Simulation summary

formula & symmetry & case & theory & remark & result & experimental value \\
\hline
Ca2AlRhO5 & Cmc21 & - & DFT (r2SCAN) & - & average energy of the polar longitudinal-optic modes 63 meV & - \\
rutile F$_{2}$Mg & - & - & DFT (r2SCAN) & - & pressure dependence ∂ν$_{i}$/∂P of the highest-frequency vibration 7.2 cm-1/GPa; mode gamma of the highest-energy phonon 1.46; minimum mode Grüneisen parameter for frequencies at or above 50 cm-1 -5.9; bulk modulus 105 GPa & bulk modulus = 101.32 GPa (tetragonal) \\
CaN$_{4}$WZn$_{2}$ & Pmn2$_{1}$, no. 31 & - & DFT (r2SCAN) & - & highest longitudinal piezoelectric constant e 0.84 C m⁻²; effective d$_{33}$ along the optimum direction 6.9 pC/N; max. piezo charge constant d (shear mode) 14.6 pC/N; magnitude of the hydrostatic piezoelectric coefficient d$_{h}$ 1.4 pC/N; maximum longitudinal g coefficient 55.8 mV m/N; square of the maximum thickness-mode electromechanical coupling factor 2.9 % & - \\
As$_{2}$Sr$_{3}$ & Pnma, no. 62 & - & r2SCAN+rVV10 & - & F$_{vib}$ including zero-point energy at 50 K 20 meV atom⁻¹; F$_{vib}$ including zero-point energy at 100 K 14 meV atom⁻¹; F$_{vib}$ including zero-point energy at 200 K -12 meV atom⁻¹; F$_{vib}$ including zero-point energy at 298 K -49 meV atom⁻¹; F$_{vib}$ including zero-point energy at 600 K -210 meV atom⁻¹; F$_{vib}$ including zero-point energy at 1000 K -482 meV atom⁻¹ & - \\
ottemannite S$_{3}$Sn$_{2}$ & - & - & HSE06 + spin-orbit coupling & - & n$_{i}$(600 K) 1.2e+15 per cm³; n$_{i}$(900 K) 1.2e+17 per cm³ & - \\
In2VTe4 & P-3m1 & - & r2SCAN+rVV10 & - & minimum In–Te interatomic distance 2.73 Å; minimum V–Te interatomic distance 2.84 Å & - \\
Ca2TiTaO6 & P21/m & - & r2SCAN+U & without LO-TO splitting & ω$_{max}$(Γ) 843 cm-1 & - \\
GeNi$_{2}$O$_{4}$ & Fd-3m, no. 227 & temp. 600 K & r2SCAN+U & - & median mean free path of heat-carrying phonons 67 nm; median group velocity of heat-carrying phonons 3.8 km s⁻¹; median lifetime of heat-carrying phonons 15 ps & - \\
Ba$_{2}$O$_{6}$RuSc & Fm-3m, no. 225 & - & DFT (r2SCAN) & - & F$_{vib}$ including zero-point energy at 50 K 57 meV atom⁻¹; F$_{vib}$ including zero-point energy at 100 K 56 meV atom⁻¹; F$_{vib}$ including zero-point energy at 200 K 45 meV atom⁻¹; F$_{vib}$ including zero-point energy at 298 K 27 meV atom⁻¹; F$_{vib}$ including zero-point energy at 600 K -69 meV atom⁻¹; F$_{vib}$ including zero-point energy at 1000 K -251 meV atom⁻¹ & - \\
GeSnTb & Cmcm, no. 63 & - & DFT (r2SCAN) & - & resistivity ρ$_{a}$ at room temperature 18 μΩ-cm; resistivity ρ$_{b}$ at room temperature 54 μΩ-cm; resistivity ρ$_{c}$ at room temperature 12 μΩ-cm & - \\
CrCs$_{2}$F$_{6}$ & Fm-3m, no. 225 & - & r2SCAN+U and HSE06 & - & ε$_{∞}$ 2.15; vibrational part of the static dielectric constant 3.09; refractive index 1.47; optical birefringence 0.000; electronic zero-frequency reflectivity R(0) 0.036; electronic polarisability 11.9 Å³ per formula unit & - \\
ferroelectric LiNbO$_{3}$ & - & - & DFT (r2SCAN) & - & directionally averaged linear thermal expansion coefficient α$_{L}$ at 1000 K 16.0 10⁻⁶/K & - \\
Cu3PSe4 & I-42m & - & HSE06 + spin-orbit coupling & - & n$_{i}$(600 K) 1e+16 per cm³; n$_{i}$(900 K) 4.1e+17 per cm³ & - \\
δ′-SrSiO3 & P21/c & at 600 K & DFT (r2SCAN) & - & single-grain lattice thermal conductivity κ$_{l}$ (a axis, 100 nm grain) 1.4 W m-1 K-1; lattice thermal conductivity along the b axis within a single 100 nm grain 1.2 W m-1 K-1; single-grain lattice thermal conductivity κ$_{l}$ (c axis, 100 nm grain) 1.3 W m-1 K-1 & - \\
CoGaSe$_{8}$V$_{3}$ & R3m, no. 160 & - & r2SCAN and PBEsol+U & - & k²_max (thickness-shear mode) 0.1 %; maximum e$_{31}$,f of a clamped film 0.12 C m⁻²; largest piezoelectric energy harvesting (PEH) figure of merit 0.08 GPa & - \\
Cu$_{2}$Lu$_{2}$O$_{5}$ & Pna2$_{1}$, no. 33 & - & DFT (r2SCAN) & - & minimum Cu–O interatomic distance 1.92 Å; minimum Lu–O interatomic distance 2.17 Å & - \\